Simulation summary

According to r²SCAN on HSE06 geometries, N on O's site in monoclinic HfO2 in P21/c (charge +2, spin 1/2, on the O site with 3 Hf at a mean 2.08 Å, about C1 symmetry, nucleus: Hf with 6 O at 2.05 to 2.23 Å and 1 N at 2.24 Å, 2.24 Å from the atom with the most spin) has a ∫(ρ↑ − ρ↓) dV over the atom's Voronoi cell of -0.006 electrons.
According to HSE06 ΔSCF, a Si atom (bonded to 4 Si at 2.31 to 2.41 Å; 0.9 Å into the Si from the interface) in a stack of nitrided SiO2/Si(110) (remark: atoms' shifts narrowly missed their lab check; one small model of the interface; the frozen core made Si's shifts 12% too large in test molecules) has a Si 2p XPS peak shift towards higher binding energy from the average position inside the elemental silicon of -0.18 eV.
At the LAK on r²SCAN geometries level, an In atom (bonded to 5 O; 3.47 Å from the defect) at interstitial H (charge -1; as a hydroxyl; nearest metals In at 2.6 Å, Ga at 2.6 Å, In at 2.6 Å, Ga at 2.9 Å and Ga at 3.3 Å) in amorphous multicomponent oxide with In, Ga and Zn cations in a mole ratio of 1:2:1 (remark: such values missed their lab check, which had only other elements; a learned potential made the glass; metals trap two of the electrons, and in HSE06 such forms are almost never as stable as charge +1; includes a lasting rearrangement of the glass; the sign means little, as η is near 1) shows an indium-115 quadrupolar coupling C_Q of -207 MHz.
At the DFT-r2SCAN level, a substitutional Nb atom (NbGe) in Ge shows a Q_Bader(Nb), q = +1 of 1.14 e, a Q_Bader(Nb), q = 0 of 1.06 e and a Q_Bader(Nb), q = -1 of 0.98 e.
At the ωB97X-D3(BJ) level, gaseous SiF3Cl (name: chlorotrifluorosilane) shows a distance between the central Si atom and a coordinating F atom of 1.572 Å, a R_Si–Cl of 2.000 Å, an angle between the Si–Cl and Si–F bonds of 110 ° and a F-Si-F bond angle of 109 °.
At the HISS level, an O vacancy (VO) in ordered Hf0.5Zr0.5O2 in Pc (at an O site coordinated by 2 Hf and 1 Zr (mean distance 2.11 Å), magnetic moment 0 μB in charge state +2 and 1 μB in charge state +1) (remark: the host also self-traps holes; such values missed their lab check) shows a 0 K emission peak width (FWHM) for capture of a VBM hole by the +1 charge state of 0.52 eV.
According to DFT-HSE06, a vacancy of N next to interstitial H in h-BN in P63/mmc (at the measured lattice, charge +1, spin 1/2, about Cs symmetry, nucleus: N with 3 B at 1.42 to 1.45 Å, 3.04 Å from the atom with the most spin, mean of 2 alike) (remark: this charge is never the stable one) has a smallest-magnitude principal value of the ¹⁴N hyperfine tensor of 1.48 MHz, a ¹⁴N A-tensor eigenvalue of intermediate magnitude of 1.70 MHz, an A(¹⁴N) principal value (largest in magnitude) of 4.49 MHz and a core spin-polarisation contribution to the ¹⁴N Fermi contact term of -0.79 MHz.
At the rev-vdW-DF2 level, SiH2I2 on clean Ir(111) (coverage 0.98 per nm², reacted: split into SiH (on Ir), H (on Ir) and 2 × I (on Ir), 1 Si-H and 2 I-Si bonds opened) (remark: the same calculation in r2SCAN+rVV10 missed its lab check; other products may be lower) shows a reactive adsorption energy E_ads vs. gas-phase adsorbate (more negative = stronger binding) of -4.63 eV.
According to r²SCAN+rVV10, atomic Cl adsorbed on the clean In0.5Ga0.5As(110) surface (coverage of 0.69 nm⁻²) (remark: the alloy is an ordered stand-in) has a deformation energy of the surface of 0.88 eV, an interaction energy of the deformed adsorbate and surface of -3.57 eV, a non-local dispersion part of the adsorption energy of -0.10 eV, a zero-point vibrational energy difference upon adsorption of 0.03 eV and a largest harmonic wavenumber of the adsorbed species of 320 1/cm.
According to r²SCAN+rVV10, Zr(NEtMe)4 adsorbed on Si(100)-(2×1), with one Cl on each dimer atom (molecular adsorbate, areal density 0.42 nm⁻²) (remark: the gap nearly closes, so it's sensitive to the cell and method) has a deformation energy of the surface of 0.00 eV, a deformation energy of the adsorbate of 0.05 eV, an interaction energy of the deformed adsorbate and surface of -0.73 eV and a non-local dispersion part of the adsorption energy of -0.55 eV.
At the HSE06 on r²SCAN+rVV10 geometries level, perovskite CaTiO3 with 3 Y for Ca and 3 Al for Ti in 8 formula units (one quasi-random cell, stress-free, space group P1) (remark: not checked against measurements) shows a calculated energy gap of 4.0 eV.
According to DD-RSH-CAM, interstitial Mo in Dy2O3 in Ia-3 (remark: a lower state may be missing; less sure for a partly filled d or f shell; the host's gap may be too wide; this method missed its lab check) has a double donor level (1+/2+) above Ev of 4.23 eV, a double donor level (1+/2+) below Ec of 2.51 eV, a donor level (0/1+) above Ev of 5.31 eV and a donor level (0/1+) below Ec of 1.42 eV.